First-principles data

Compound; Case; Functional; Remark; Result
gaseous GaMe2(nBu); name: butyldimethylgallium; binary-encounter-Bethe (BEB) theory on Hartree-Fock orbitals with an ωB97M-V threshold; this method missed its lab check; maximum of the total ionization cross section σ_ion(E) for electron collisions 19.7 Å²
gaseous IrO2Br2; name: dibromodioxoiridium; binary-encounter-Bethe (BEB) theory on G0W0 levels//ωB97X-D3(BJ); not checked against measurements; "maximum of the total ionization cross section σ_ion(E) for electron collisions 16.0 Å²; incident electron energy at maximum ionization cross section 76 eV"
gaseous NiO; name: nickel monoxide; binary-encounter-Bethe (BEB) theory on G0W0 levels//ωB97X-D3(BJ); not checked against measurements; "maximum of the total ionization cross section σ_ion(E) for electron collisions 5.96 Å²; incident electron energy at maximum ionization cross section 111 eV"
gaseous ReBr4; name: rhenium tetrabromide; binary-encounter-Bethe (BEB) theory on G0W0 levels//ωB97X-D3(BJ); not checked against measurements; "maximum of the total ionization cross section σ_ion(E) for electron collisions 22.7 Å²; incident electron energy at maximum ionization cross section 62 eV"
gaseous Ti(tBu)(OMe)3; name: (tert-butyl)trimethoxotitanium; binary-encounter-Bethe (BEB) theory on G0W0 levels//ωB97X-D3(BJ); not checked against measurements; "maximum of the total ionization cross section σ_ion(E) for electron collisions 31.2 Å²; incident electron energy at maximum ionization cross section 77 eV"
gaseous P2H4; name: diphosphane; binary-encounter-Bethe (BEB) theory on G0W0 levels//ωB97X-D3(BJ); this method missed its lab check; maximum of the total ionization cross section σ_ion(E) for electron collisions 9.49 Å²
gaseous Al(MeCp)Me2; name: dimethyl(methylcyclopentadienyl)aluminium; binary-encounter-Bethe (BEB) theory on G0W0 levels//ωB97X-D3(BJ); this method missed its lab check; maximum of the total ionization cross section σ_ion(E) for electron collisions 24.9 Å²
gaseous SiCl2(OtBu); name: (tert-butoxo)dichlorosilicon; binary-encounter-Bethe (BEB) theory on G0W0 levels//ωB97X-D3(BJ); this method missed its lab check; maximum of the total ionization cross section σ_ion(E) for electron collisions 22.6 Å²
gaseous SiOBr; name: bromooxosilicon; binary-encounter-Bethe (BEB) theory on G0W0 levels//ωB97X-D3(BJ); this method missed its lab check; maximum of the total ionization cross section σ_ion(E) for electron collisions 8.57 Å²
gaseous SiEt; name: ethylsilicon; binary-encounter-Bethe (BEB) theory on G0W0 levels//ωB97X-D3(BJ); this method missed its lab check; maximum of the total ionization cross section σ_ion(E) for electron collisions 10.4 Å²
gaseous Sn(SiCl3)Cl3; name: trichloro(trichlorosilyl)tin; binary-encounter-Bethe (BEB) theory on Hartree-Fock orbitals with an ωB97M-V threshold; this method missed its lab check; maximum of the total ionization cross section σ_ion(E) for electron collisions 22.7 Å²
gaseous CHClBr; name: bromochloromethyl radical; binary-encounter-Bethe (BEB) theory on Hartree-Fock orbitals with an ωB97M-V threshold; this method missed its lab check; maximum of the total ionization cross section σ_ion(E) for electron collisions 9.16 Å²
gaseous MoO2Br; name: bromodioxomolybdenum; binary-encounter-Bethe (BEB) theory on G0W0 levels//ωB97X-D3(BJ); not checked against measurements; "maximum of the total ionization cross section σ_ion(E) for electron collisions 11.4 Å²; incident electron energy at maximum ionization cross section 80 eV"
gaseous LaCl3(CO); name: carbonyltrichlorolanthanum; binary-encounter-Bethe (BEB) theory on G0W0 levels//ωB97X-D3(BJ); not checked against measurements; "maximum of the total ionization cross section σ_ion(E) for electron collisions 18.7 Å²; incident electron energy at maximum ionization cross section 70 eV"
gaseous [InCl3]2; name: indium trichloride dimer; binary-encounter-Bethe (BEB) theory on Hartree-Fock orbitals with an ωB97M-V threshold; this method missed its lab check; maximum of the total ionization cross section σ_ion(E) for electron collisions 23.7 Å²
gaseous OsH3; name: osmium trihydride; binary-encounter-Bethe (BEB) theory on G0W0 levels//ωB97X-D3(BJ); not checked against measurements; "maximum of the total ionization cross section σ_ion(E) for electron collisions 8.98 Å²; incident electron energy at maximum ionization cross section 63 eV"
gaseous GaF(NH2); name: amidofluorogallium; binary-encounter-Bethe (BEB) theory on G0W0 levels//ωB97X-D3(BJ); this method missed its lab check; maximum of the total ionization cross section σ_ion(E) for electron collisions 7.02 Å²
gaseous SeO2(OH)2; name: dihydroxodioxoselenium; binary-encounter-Bethe (BEB) theory on Hartree-Fock orbitals with an ωB97M-V threshold; this method missed its lab check; maximum of the total ionization cross section σ_ion(E) for electron collisions 8.33 Å²
gaseous TaOF; name: fluorooxotantalum; binary-encounter-Bethe (BEB) theory on G0W0 levels//ωB97X-D3(BJ); "not checked against measurements; spin-contaminated"; "maximum of the total ionization cross section σ_ion(E) for electron collisions 7.74 Å²; incident electron energy at maximum ionization cross section 82 eV"
gaseous BOCl2; name: dichlorooxoboron; binary-encounter-Bethe (BEB) theory on G0W0 levels//ωB97X-D3(BJ); this method missed its lab check; maximum of the total ionization cross section σ_ion(E) for electron collisions 9.24 Å²
gaseous TiF4(PH3); name: tetrafluoro(phosphine)titanium; binary-encounter-Bethe (BEB) theory on G0W0 levels//ωB97X-D3(BJ); not checked against measurements; "maximum of the total ionization cross section σ_ion(E) for electron collisions 12.2 Å²; incident electron energy at maximum ionization cross section 98 eV"
gaseous Mg(OiPr)2; name: diisopropoxomagnesium; binary-encounter-Bethe (BEB) theory on Hartree-Fock orbitals with an ωB97M-V threshold; this method missed its lab check; maximum of the total ionization cross section σ_ion(E) for electron collisions 21.9 Å²
gaseous InOCl; name: chlorooxoindium; binary-encounter-Bethe (BEB) theory on G0W0 levels//ωB97X-D3(BJ); this method missed its lab check; maximum of the total ionization cross section σ_ion(E) for electron collisions 9.39 Å²
gaseous SiMe2(SH); name: dimethyl(sulfanyl)silicon; binary-encounter-Bethe (BEB) theory on G0W0 levels//ωB97X-D3(BJ); this method missed its lab check; maximum of the total ionization cross section σ_ion(E) for electron collisions 14.5 Å²